Simulation summary

hcp Ru, Bᵢ diffusion, path: the lowest for long-range travel along one line
functional: DFT-PBEsol
migration energy: 1.84 eV